Crystal	Space group	System	Method	Result
trigonal CaO6PdSe	No. 149	holes in the valence band	r2SCAN+SOC	maximum power factor per unit relaxation time (PF/τ) at 300 K 12 ×10¹⁰ W/(m K² s); maximum power factor per unit relaxation time (PF/τ) at 600 K 20 ×10¹⁰ W/(m K² s); maximum power factor per unit relaxation time (PF/τ) at 900 K 22 ×10¹⁰ W/(m K² s)
schafarzikite-type MnO4Sb2	-	-	r2SCAN+U and HSE06	electronic dielectric constant 4.22; vibrational part of the static dielectric constant 6.02; refr. index 2.05; double refraction 0.079; reflectance R (hν < Eg) 0.119; electronic polarizability 14.2 Å³ per formula unit